An O atom (neighbours Ga at 1.82 Å (which has 4 O), In at 2.06 Å (5 O), In at 2.12 Å (6 O)) in a-InGaO (In:Ga = 1:2) (quenched structure 6, no defects) was studied in r2SCAN ΔSCF (remark: not checked against measurements; a learned potential made the glass), where its core-level O 1s binding-energy shift (relative to its element's mean in the defect-free film) equals -0.20 eV.
Within HSE06 ΔSCF on r2SCAN geometries, an O atom (neighbours Zn at 1.94 Å (which has 4 O), Zn at 2.02 Å (4 O), Zn at 2.13 Å (3 O), In at 2.15 Å (5 O); 2.59 Å from the defect) at an O vacancy (charge 0; the missing O was bonded to 1 In and 3 Zn; nearest metals Zn at 1.5 Å, Zn at 1.6 Å, Zn at 1.6 Å, In at 2.4 Å and Zn at 3.6 Å) in amorphous In-Ga-Zn oxide (In:Ga:Zn = 1:1:4) (remark: not checked against measurements; a learned potential made the glass) is found to have a core-level O 1s binding-energy shift (relative to its element's mean in the defect-free film) of 0.02 eV.